Calculated properties

compound	theory	closest Fe separation at the diffusion saddle point (lowest-barrier hop) [Å]	zTS − z_top(clean) for the lowest-barrier hop [Å]	atoms-in-molecules (AIM) charge at the saddle point of the minimum-barrier hop [e]	magnitude of the adatom's Hirshfeld spin moment at the transition state of the lowest-barrier hop [μB]
single Ag atom adsorbed on Fe(100)	RPBE	2.63	2.24	-0.24	0.02